Calculated properties

[ωB97M-V/SMD//B3LYP-D4 with 12 explicit outer waters] the aqueous equilibrium [Ba(C4H5O6)(H2O)8]⁺ ⇌ [Ba(C4H4O6)(H2O)6] + 2 H2O + H⁺, ligand, in any protonation state: L-tartrate (remark: this method missed its lab check; the method's mean absolute error on like measurements is 1.6 log units): ionisation constant pKa at 25 °C = 0.4, standard Gibbs free energy change for the reaction at 25 °C = 2.3 kJ/mol
[DLPNO-CCSD(T)/CBS//B3LYP-D4 plus ωB97M-V/SMD solvation with no outer waters and a literature proton hydration energy] [Au(C₂H₅NO₂)(OH)(H₂O)₂]²⁺ = [Au(C₂H₄NO₂)(OH)(H₂O)]⁺ + H₂O + H⁺ (aqueous), ligand, in any protonation state: glycinate (remark: the same calculation in ωB97M-V/SMD missed its lab check; the method's mean absolute error on like measurements is 4.4 log units): ionisation constant pKa at 25 °C = -11.2